{"compound": "Nb4Ni2N", "space_group": "Fd-3m", "method": "DFT (r2SCAN)", "mean Bader charge (Nb) [e]": 0.91, "mean Bader charge (Ni) [e]": -0.93, "mean Bader charge (N) [e]": -1.81}
{"compound": "Na5TcO4F2", "space_group": "No. 38", "method": "DFT (r2SCAN)", "volume [Å³ per atom]": 14.1}
{"compound": "Rb3ScCr2S6", "space_group": "No. 12", "method": "DFT (r2SCAN)", "nearest neighbours (Cr–S) [Å]": 2.48, "nearest neighbours (Sc–S) [Å]": 2.59, "nearest neighbours (Rb–S) [Å]": 3.20}
{"compound": "LaPt2As2", "space_group": "I4/mmm", "method": "DFT (r2SCAN)", "volume [Å³ per atom]": 20.2}
{"compound": "Mg6AuSn2", "space_group": "Immm", "method": "DFT (r2SCAN)", "reflectance (450 nm) [%]": 54, "reflectance (550 nm) [%]": 43, "reflectance (633 nm) [%]": 31, "reflectance (650 nm) [%]": 32}
{"compound": "Mg2NiWO6", "space_group": "No. 146", "method": "r²SCAN+U", "volume [Å³ per atom]": 10.4}
{"compound": "La3Pd2AgIn3", "space_group": "No. 189", "method": "DFT (r2SCAN)", "formation energy [eV per atom]": -0.78}
{"compound": "K2YPuTe4", "space_group": "No. 10", "method": "r²SCAN+rVV10", "electron density of states mass [m_e]": 12, "effective density of conduction states at 300 K [per cm³]": 1e+21, "distance to the next conduction band of its spin [eV]": 0.02, "hole mass [m_e]": 0.65, "hole density of states mass [m_e]": 0.86, "effective density of valence states at 300 K [per cm³]": 2e+19}